## Rh3NiAl4 [P4/mmm], Al(Ni)^×, 32-atom cell
LDA results
density of states within about 0.4 eV of the Fermi level: 0.336 states/eV per atom

## ZrTi2Ni9 [R-3m], (0001) surface, 18.7 Å film
PBEsol results
density of states within about 0.2 eV of the Fermi level: 0.352 states/eV per atom